Within r2SCAN+rVV10, the TiN/Al0.67Sc0.33N/TiN stack in short circuit ((0001)-oriented wurtzite film, Ti-terminated (111) electrodes) (8 cation planes thick, ordered alloy with zigzag chains of the rarer cation, rock-salt TiN strained to fit the film, abrupt single-domain model, polarized from bottom to top, with one added H atom in the top electrode, one per 55 Å², neutral cell, planes counted from the interface that the polarization points away from) (remark: not checked against measurements; the electrode is strained by up to 5.6%) is found to have a mean cation Bader charge in cation plane 7 of 2.22 e and a mean cation Bader charge in cation plane 8 of 1.74 e.